{"formula": "In3ZrF7", "sg": "P1", "xc": "r²SCAN and r²SCAN+rVV10", "electronic permittivity": 4.08, "ionic permittivity": 27.9, "refractive index": 2.02, "birefringence": 0.192, "reflectance below the gap": 0.114, "electronic polarisability [Å³ per formula unit]": 23.3}